## gaseous BH2(NH3), name: amminedihydridoboron
ωB97M-V//ωB97X-D3(BJ) results
positive-ion energy change on relaxing from the neutral's geometry: -0.53 eV

## gaseous LaCl2(NHMe), name: dichloro(methylamido)lanthanum
ωB97M-V//ωB97X-D3(BJ) results
positive-ion energy change on relaxing from the neutral's geometry: -0.87 eV
energy of the optimised anion relative to the vertically formed anion: -0.08 eV

## gaseous SeH(iPr), name: hydrido(isopropyl)selenium
ωB97M-V//ωB97X-D3(BJ) results
positive-ion energy change on relaxing from the neutral's geometry: -0.06 eV

## gaseous HfHCl3, name: trichlorohydridohafnium
ωB97M-V//ωB97X-D3(BJ) results
positive-ion energy change on relaxing from the neutral's geometry: -1.01 eV
energy of the optimised anion relative to the vertically formed anion: -0.45 eV

## gaseous CHFI, name: fluoroiodomethyl radical
ωB97M-V//ωB97X-D3(BJ) results
positive-ion energy change on relaxing from the neutral's geometry: -0.62 eV
energy of the optimised anion relative to the vertically formed anion: -1.11 eV

## gaseous WO(OH)2, name: dihydroxooxotungsten
ωB97M-V//ωB97X-D3(BJ) results
positive-ion energy change on relaxing from the neutral's geometry: -0.16 eV
energy of the optimised anion relative to the vertically formed anion: -0.68 eV

## gaseous GeH3(SH), name: (sulfanyl)germane
ωB97M-V//ωB97X-D3(BJ) results
positive-ion energy change on relaxing from the neutral's geometry: -0.25 eV

## gaseous Te(tBu), name: (tert-butyl)tellurium
ωB97M-V//ωB97X-D3(BJ) results
positive-ion energy change on relaxing from the neutral's geometry: -0.04 eV
energy of the optimised anion relative to the vertically formed anion: -0.04 eV